{"formula": "C5H5AgO4", "sg": "P2_1, #4", "xc": "r2SCAN+rVV10", "calculated smallest valence-to-conduction band separation at the same k-point [eV]": 3.68}
{"formula": "Sc4TiPd5", "sg": "P4/mmm, #123", "xc": "r2SCAN", "closest Ti–Pd contact distance [angstrom]": 2.74, "closest Sc–Pd contact distance [angstrom]": 2.84}
{"formula": "Zr4AlC2P", "sg": "P-6m2", "xc": "r2SCAN", "closest Zr–C contact distance [angstrom]": 2.32, "closest Zr–P contact distance [angstrom]": 2.66, "closest Zr–Al contact distance [angstrom]": 3.03}
{"formula": "La4NiGe3", "sg": "Pmm2, #25", "xc": "HSE06", "calculated bandgap [eV]": 0.00}
{"formula": "C10H15As5Cu2FeI2", "sg": "P-1, #2", "xc": "HSE06", "calculated bandgap [eV]": 2.56}
{"formula": "K4YAc3O8", "sg": "R-3m, #166", "xc": "HSE06", "calculated bandgap [eV]": 4.44}
{"formula": "Ba3Pd7Au2", "sg": "R-3m, #166", "xc": "r2SCAN", "volume per atom [Å^3/atom]": 21.0}
{"formula": "orthoenstatite-type magnesium metagermanate", "xc": "r2SCAN", "elastic stiffness constant C44 [GPa]": 70.8, "elastic stiffness constant C55 [GPa]": 70.0, "elastic stiffness constant C66 [GPa]": 60.8}
{"formula": "Mo3IrB3", "sg": "Cmcm, #63", "xc": "r2SCAN", "elastic stiffness constant C11 [GPa]": 507, "elastic stiffness constant C12 [GPa]": 242, "elastic stiffness constant C13 [GPa]": 238, "elastic stiffness constant C22 [GPa]": 500, "elastic stiffness constant C23 [GPa]": 219, "elastic stiffness constant C33 [GPa]": 508}
{"formula": "Cm2Zr2O7", "sg": "Fd-3m, #227", "xc": "r2SCAN", "closest Zr–O contact distance [angstrom]": 2.09, "closest curium–oxygen separation [angstrom]": 2.31}
{"formula": "VRuIr6", "sg": "P4/mmm, #123", "xc": "r2SCAN", "interband part of Im ε(ω) at a photon energy of 3 eV": 26, "interband part of Im ε(ω) at a photon energy of 5 eV": 8.7}
{"formula": "Ca4Pd2Au3", "sg": "P-3m1, #164", "xc": "r2SCAN", "unscreened Drude plasma frequency ħω_p [eV]": 3.85, "lowest principal unscreened plasma frequency [eV]": 3.68, "lowest-energy plasmon [eV]": 10.33, "Q_LSP (−ε′/ε″) at 633 nm": 0.92, "fraction of incident sunlight absorbed by an opaque specimen [%]": 36, "T_vis of a 10 nm film [%]": 41}